{"compound": "rhombohedral chromium(III) selenide", "space_group": "#148", "system": "Sn_Cr defect (site 1 of 3), 25% Sn doping", "method": "DFT (PBE)", "cell parameter a [Å]": 6.612, "c [Å]": 17.94, "average distance from the dopant site to its 6 nearest neighbors [Å]": 2.789, "per-atom volume change ΔV/V0 [%]": 10.37}
{"compound": "Nb2CAs MAX phase", "space_group": "#194", "method": "DFT (PBEsol)", "cell parameter a [Å]": 3.301, "c [Å]": 11.89, "measured": "a = 3.31, c = 11.9 Å (MAX phase)"}
{"compound": "Ti4Nb3Al9", "space_group": "#123", "system": "vanadium-on-titanium substitution (site 2 of 3), 1 in every 8 substituted", "method": "DFT (PBEsol)", "cell parameter a [Å]": 5.575, "c [Å]": 8.157, "average distance from the dopant site to its 12 nearest neighbors [Å]": 2.786, "per-atom volume change ΔV/V0 [%]": -0.650}
{"compound": "SnGe7Si4", "space_group": "#156", "system": "P_Si defect (next to 1 Si and 3 Sn), 25% P doping", "method": "r2SCAN meta-GGA", "cell parameter a [Å]": 3.994, "c [Å]": 19.72, "average distance from the dopant site to its 4 nearest neighbors [Å]": 2.489, "per-atom volume change ΔV/V0 [%]": -0.164}